- NaHg$_2$GaSe$_3$S (Cm, monoclinic): DFT (r2SCAN) average Na-site bond length (4 nearest neighbors) 2.797 Å
- CsNaO2 (C2/c): DFT (r2SCAN) average Na-site bond length (4 nearest neighbors) 2.259 Å